Computed values

Ag2MoO2F4 in C2/m, no. 12 / r2SCAN with spin–orbit coupling / SOC-corrected r2SCAN band gap 1.04 eV
C15H12N4OS in P-1 / r2SCAN with spin–orbit coupling / SOC-corrected r2SCAN band gap 2.87 eV